* BeCd₂S₂Se (Imm2): PBEsol+D3(BJ) directional harmonic mean hole mass ⟨1/mh*⟩⁻¹ 0.321 mₑ
* LiCuSc₂Se₄ (I-42m): PBEsol Debye temperature from elastic wave velocities 173.7 K